Computed values

CaAu₄Ga₄ in P4₂/nmc, tetragonal, 197Au Mössbauer spectrum by r²SCAN => quadrupole splitting ΔEQ of Au -1.38 mm/s, Vzz(Au) -12.9 ×10²¹ V/m², asymmetry parameter η of the Au EFG tensor 0.17
LaRuIrP2 in P4/nmm, 193Ir Mössbauer spectrum by r²SCAN => quadrupole splitting ΔEQ of Ir 0.09 mm/s, Vzz(Ir) 0.57 ×10²¹ V/m², asymmetry parameter η of the Ir EFG tensor 0.00
PdPt₃Au in C2/m, monoclinic, 197Au Mössbauer spectrum by r²SCAN => quadrupole splitting ΔEQ of Au -0.58 mm/s, Vzz(Au) -5.47 ×10²¹ V/m², asymmetry parameter η of the Au EFG tensor 0.14
IrAuSn2 in P-3m1, 197Au Mössbauer spectrum by r²SCAN => quadrupole splitting ΔEQ of Au -3.23 mm/s, Vzz(Au) -30.4 ×10²¹ V/m², asymmetry parameter η of the Au EFG tensor 0.00
RbAuI₂Br₆ in P1̄, triclinic, 197Au Mössbauer spectrum by r2SCAN+rVV10 => quadrupole splitting ΔEQ of Au -0.70 mm/s, Vzz(Au) -6.41 ×10²¹ V/m², asymmetry parameter η of the Au EFG tensor 0.45
MgAuZn₂ in Cmcm, orthorhombic, 197Au Mössbauer spectrum by r²SCAN => quadrupole splitting ΔEQ of Au -0.77 mm/s, Vzz(Au) -6.77 ×10²¹ V/m², asymmetry parameter η of the Au EFG tensor 0.69
Sc₂IrCuIn₄ in Amm2, orthorhombic, 193Ir Mössbauer spectrum by r²SCAN => quadrupole splitting ΔEQ of Ir 1.99 mm/s, Vzz(Ir) 12.5 ×10²¹ V/m², asymmetry parameter η of the Ir EFG tensor 0.44
BaIrSb₂ in R3̄m, rhombohedral, 193Ir Mössbauer spectrum by r2SCAN+rVV10 => quadrupole splitting ΔEQ of Ir 1.03 mm/s, Vzz(Ir) 6.67 ×10²¹ V/m², asymmetry parameter η of the Ir EFG tensor 0.00
V₃IrN in Cmcm, orthorhombic, 193Ir Mössbauer spectrum by r²SCAN => quadrupole splitting ΔEQ of Ir 1.58 mm/s, Vzz(Ir) 9.85 ×10²¹ V/m², asymmetry parameter η of the Ir EFG tensor 0.50
Ti₃Ni₂IrAl₃ in P6̄2m, hexagonal, 193Ir Mössbauer spectrum by r²SCAN => quadrupole splitting ΔEQ of Ir 4.25 mm/s, Vzz(Ir) 27.5 ×10²¹ V/m², asymmetry parameter η of the Ir EFG tensor 0.00
TiNbAuZn in Pmmm, orthorhombic, 197Au Mössbauer spectrum by r²SCAN => quadrupole splitting ΔEQ of Au -2.52 mm/s, Vzz(Au) -20.9 ×10²¹ V/m², asymmetry parameter η of the Au EFG tensor 0.94
LaAu₂Ga in P6₃/mmc, hexagonal, 197Au Mössbauer spectrum by r²SCAN => quadrupole splitting ΔEQ of Au 0.76 mm/s, Vzz(Au) 7.15 ×10²¹ V/m², asymmetry parameter η of the Au EFG tensor 0.00
Sr3Ir2Zn3 in Cmcm, 193Ir Mössbauer spectrum by r²SCAN => quadrupole splitting ΔEQ of Ir 1.93 mm/s, Vzz(Ir) 11.0 ×10²¹ V/m², asymmetry parameter η of the Ir EFG tensor 0.95
LaAu2Bi in P63/mmc, 197Au Mössbauer spectrum by r2SCAN+rVV10 => quadrupole splitting ΔEQ of Au -0.98 mm/s, Vzz(Au) -9.22 ×10²¹ V/m², asymmetry parameter η of the Au EFG tensor 0.00
NiCu2Au in I-4m2, 197Au Mössbauer spectrum by r²SCAN => quadrupole splitting ΔEQ of Au -0.43 mm/s, Vzz(Au) -4.08 ×10²¹ V/m², asymmetry parameter η of the Au EFG tensor 0.00
V₃Rh₂Ir in Ima2, orthorhombic, 193Ir Mössbauer spectrum by r²SCAN => quadrupole splitting ΔEQ of Ir 0.63 mm/s, Vzz(Ir) 4.05 ×10²¹ V/m², asymmetry parameter η of the Ir EFG tensor 0.17
AuHf₃N₂ in P6₃/mmc, hexagonal, 197Au Mössbauer spectrum by r²SCAN => quadrupole splitting ΔEQ of Au -5.39 mm/s, Vzz(Au) -50.8 ×10²¹ V/m², asymmetry parameter η of the Au EFG tensor 0.00
LiMg₄PdAu₂ in R3̄m, rhombohedral, 197Au Mössbauer spectrum by r²SCAN => quadrupole splitting ΔEQ of Au -0.13 mm/s, Vzz(Au) -1.26 ×10²¹ V/m², asymmetry parameter η of the Au EFG tensor 0.00
CaHfZrIr₂ in I4̄m2, tetragonal, 193Ir Mössbauer spectrum by r²SCAN => quadrupole splitting ΔEQ of Ir -4.04 mm/s, Vzz(Ir) -26.2 ×10²¹ V/m², asymmetry parameter η of the Ir EFG tensor 0.11
Ba₂AuIn₄Ge₃ in P4̄m2, tetragonal, 197Au Mössbauer spectrum by r²SCAN => quadrupole splitting ΔEQ of Au -1.68 mm/s, Vzz(Au) -15.8 ×10²¹ V/m², asymmetry parameter η of the Au EFG tensor 0.00
CaIr₂Zn₅ in Immm, orthorhombic, 193Ir Mössbauer spectrum by r²SCAN => quadrupole splitting ΔEQ of Ir 0.93 mm/s, Vzz(Ir) 5.87 ×10²¹ V/m², asymmetry parameter η of the Ir EFG tensor 0.39
La3AuZn3 in Imm2, 197Au Mössbauer spectrum by r²SCAN => quadrupole splitting ΔEQ of Au 4.59 mm/s, Vzz(Au) 43.1 ×10²¹ V/m², asymmetry parameter η of the Au EFG tensor 0.19
La3IrAu in Pnma, 193Ir Mössbauer spectrum by r²SCAN => quadrupole splitting ΔEQ of Ir -2.30 mm/s, Vzz(Ir) -14.9 ×10²¹ V/m², asymmetry parameter η of the Ir EFG tensor 0.09
Pt₅Cu₆Au in Cmmm, orthorhombic, 197Au Mössbauer spectrum by r²SCAN => quadrupole splitting ΔEQ of Au 1.27 mm/s, Vzz(Au) 11.9 ×10²¹ V/m², asymmetry parameter η of the Au EFG tensor 0.18